Formula; Space group; Case; measured; Functional; Remark; Result
GdRuSi; P4/nmm; (1 0 0) facet, film thickness 4.2 Å; -; PBEsol; -; electron work function 3.64 eV
Ga₄SeSTe₄; Cm; -; -; r2SCAN; -; E_form -0.51 eV per atom
BaGd₂O₄; Fd-3m; -; -; PBEsol; -; "calculated maximum gap around the Fermi energy 2.748 eV; calculated HOMO-LUMO gap 2.748 eV"
Zn2In3AlO8; R-3m; Pb substituting for In, 1 in 6; -; HSE06; doubtful; "cell spin magnetic moment 0.500 μ_B; largest atomic spin magnetic moment 0.108 μ_B"
Fe₁₃Si₃; Pm-3m; Cᵢ× center, 32-atom cell, Fe-rich growth conditions; -; SOGGA; doubtful: it includes the strain energy of another functional's geometry; energy of formation 0.95 eV
CoFe; Pm-3m; -; ordered moment = 3.05 μB (ordered CsCl type, for Fe, approximate); PBEsol; -; "D(E) averaged from about 0.2 eV below to about 0.2 eV above EF 0.819 states/eV per atom; mean Fermi speed 3.235 10⁵ m/s; spin polarisation in the vicinity of the Fermi level -67.13 %; largest atomic spin magnetic moment 2.683 μ_B"
LaAuCu₂; -; (11-20) surface slab, roughly 9 angstroms thick, using the ordered phase's crystallographic axes; -; EV93; -; electron work function 3.16 eV
TaMoS2Se2; -; sheet; -; PBEsol; -; D(E) averaged from about 0.4 eV below to about 0.4 eV above EF 0.521 states/eV per atom
Cu₂CdSiSSe₃; Cm; Cl_S center, 1-in-4 replacement; -; HSE06; doubtful: it includes the strain energy of another functional's geometry; energy of substitution 1.71 eV
Mg₇Zn₂Al₂; C2/m; (0 1 0) facet, film thickness 8.2 Å; -; r2SCAN; doubtful; D(E) averaged from about 0.2 eV below to about 0.2 eV above EF 0.390 states/eV per atom
TaMoTe₄; Pmn2₁; freestanding sheet, 1 layer thick; -; HSE06+D3(BJ); doubtful: it includes the strain energy of another functional's geometry; E_form -0.17 eV per atom
WRh₅; P-62m; V_W× center, 36-atom cell, W-rich growth conditions; -; vdW-DF-cx; doubtful: it includes the strain energy of another functional's geometry; energy of formation 3.79 eV
imiterite (Ag₂HgS₂); -; (0 1 0) facet, film thickness 11.8 Å; -; HSE06; -; electron affinity χ 4.33 eV
Y₃Pd₂; R-3; Hf_Y center (10-fold site), 1-in-18 replacement; -; optB88-vdW; -; D(E) averaged from about 0.4 eV below to about 0.4 eV above EF 1.024 states/eV per atom
Y₂ZrO₅; C2/c; V_Y× center, simulation box of 32 atoms; -; WC; -; "cell spin magnetic moment 3 μ_B; largest atomic spin magnetic moment 0.800 μ_B"
Ni₂Ag₂Cu₂Al₉; P3m1; -; -; LDA; -; D(E) averaged from about 0.4 eV below to about 0.4 eV above EF 0.240 states/eV per atom
Au₂AgAl; P4/mmm; -; -; r2SCAN+D3(BJ); -; E_form -0.25 eV per atom
YScAgCu; P4mm; (1 1 0) facet, film thickness 4.8 Å; -; HSEsol; doubtful: it includes the strain energy of another functional's geometry; γ_surf 1.22 J/m²
NaHClBr; Cm; (0 1 0) facet, film thickness 8.8 Å; -; LDA; -; IP 6.92 eV
Li₃ClI₂; Imm2; (1 0 0) facet, film thickness 8.6 Å; -; vdW-DF-cx; doubtful: it includes the strain energy of another functional's geometry; γ_surf 0.24 J/m²
KLiMgO₂; C2/m; (1 0 0) facet, film thickness 9.3 Å; -; r2SCAN+D4; -; IP 4.57 eV
Li₄Ba₂SrCaP₄; C2/m; -; -; PBEsol; doubtful; me* 0.44 mₑ
CuHfNS; R-3m; -; -; r2SCAN; -; mean atomic volume 14.0 A^3/atom
Zn5Se3Te2; R3m; -; -; PET-OMat-S+D3(BJ) (machine-learned potential); -; "single-crystal elastic constant C44 20.99 GPa; Poisson's ratio (Voigt–Reuss–Hill average) 0.308; isotropic aggregate VP 4.001 km s⁻¹; shear sound speed (polycrystalline) 2.108 km s⁻¹; ΘD (elastic) 240.5 K"